DFT results

Cr<sub>3</sub>Ga<sub>4</sub> [#12]; DFT-r2SCAN; average DOS within approximately ±0.4 eV of the Fermi level 0.658 states/eV per atom
TiMo5Pt2 [P-4m2], neutral Ti vacancy, 32-atom cell; MS1; average DOS within approximately ±0.4 eV of the Fermi level 0.937 states/eV per atom
HfNb2Al4 [I4/mmm]; DFT-PBEsol; average DOS within approximately ±0.4 eV of the Fermi level 0.428 states/eV per atom
SrRhGa<sub>6</sub> [#123], neutral Rh vacancy, calculated in a cell of 32 atoms; r²SCAN+SOC; average DOS within approximately ±0.4 eV of the Fermi level 0.314 states/eV per atom
Ni<sub>3</sub>Au<sub>2</sub>CuSn<sub>2</sub> [#6], neutral Au vacancy (next to 2 Au, 6 Ni and 4 Sn), calculated in a cell of 32 atoms; DFT-r2SCAN; average DOS within approximately ±0.4 eV of the Fermi level 0.550 states/eV per atom
Zr<sub>2</sub>ZnSi [#5], Nb replacing Zr (next to 3 Si and 4 Zn), 1 out of 14; vdW-DF-cx; average DOS within approximately ±0.4 eV of the Fermi level 0.660 states/eV per atom
AgCu<sub>2</sub>MnSe<sub>4</sub> [#121]; OFR2; average DOS within approximately ±0.4 eV of the Fermi level 0.551 states/eV per atom; spin polarization ratio near the Fermi energy 42.52 %; maximum site-projected spin moment 2.916 Bohr magnetons
Sc<sub>3</sub>Ge<sub>4</sub> [#63], neutral Ge vacancy (next to 3 Ge and 6 Sc), calculated in a cell of 42 atoms; DFT-r2SCAN; average DOS within approximately ±0.4 eV of the Fermi level 0.397 states/eV per atom